First-principles data

Al2PtRhTi2 in P-6m2, #187 | PET-OMat-S (machine-learned potential) | wavenumber of the lowest-lying optical phonon at the Brillouin zone centre (negative if imaginary): 60.84 cm^-1
GaZn2PN4 in I-4, #82, +1% biaxial strain in the (001) plane | PET-MAD-S 1.6 (machine-learned potential) | wavenumber of the lowest-lying optical phonon at the Brillouin zone centre (negative if imaginary): 176.0 cm^-1
AuKC2 in P42/mmc, #131 | DFT (LDA) (remark: doubtful: it relaxed to a cell whose proportions differ from the given one's by over 8%) | wavenumber of the lowest-lying optical phonon at the Brillouin zone centre (negative if imaginary): 28.08 cm^-1
Ni4Ru3Co in P4/mmm, #123, on the lattice of CoPt3Ni4 | DFT-PBEsol | wavenumber of the lowest-lying optical phonon at the Brillouin zone centre (negative if imaginary): 83.17 cm^-1
Ga3AlAs2Sb2 in Pmm2 | DFT-PBEsol | wavenumber of the lowest-lying optical phonon at the Brillouin zone centre (negative if imaginary): 49.33 cm^-1
Ir3Ti2Mg in P4/mmm, #123 | DFT-PBEsol | wavenumber of the lowest-lying optical phonon at the Brillouin zone centre (negative if imaginary): 75.99 cm^-1
In2ScTe2S2 in Cm, #8 | PET-OMAD-S (machine-learned potential) | wavenumber of the lowest-lying optical phonon at the Brillouin zone centre (negative if imaginary): 31.02 cm^-1
CdSr2Ba in I4/mmm, #139 | PET-OMat-S (machine-learned potential) | wavenumber of the lowest-lying optical phonon at the Brillouin zone centre (negative if imaginary): 37.25 cm^-1
Zr3Ir2AgAl3 in P-62m | PET-MAD-S 1.6 (machine-learned potential) | wavenumber of the lowest-lying optical phonon at the Brillouin zone centre (negative if imaginary): 106.3 cm^-1
ilmenite-type ZnGeO3, +3% biaxial strain in the (11-20) plane | DFT-PBEsol (remark: doubtful: a label or description may not fit the structure that was computed) | wavenumber of the lowest-lying optical phonon at the Brillouin zone centre (negative if imaginary): 109.5 cm^-1 | ⟨ε∞⟩: 4.435
ordered In1.5Al1.5NSb2 in P3m1, #156 | DFT-PBEsol | wavenumber of the lowest-lying optical phonon at the Brillouin zone centre (negative if imaginary): -141.9 cm^-1
Rb3BAs2 in C2/c, at 1.5 GPa | DFT-r2SCAN | wavenumber of the lowest-lying optical phonon at the Brillouin zone centre (negative if imaginary): 47.12 cm^-1
NiRh2LiC in P4/mmm, #123, on the lattice of MgRh2NiC | DFT-r2SCAN | wavenumber of the lowest-lying optical phonon at the Brillouin zone centre (negative if imaginary): -80.63 cm^-1
InYAl4 in P-3m1 | PET-OMat-S (machine-learned potential) | wavenumber of the lowest-lying optical phonon at the Brillouin zone centre (negative if imaginary): 34.66 cm^-1
Zr3MgAs in Pm-3m, #221 | DFT (LDA) | wavenumber of the lowest-lying optical phonon at the Brillouin zone centre (negative if imaginary): -72.57 cm^-1
NbPd2 in Immm | DFT-HSE06 | wavenumber of the lowest-lying optical phonon at the Brillouin zone centre (negative if imaginary): 135.6 cm^-1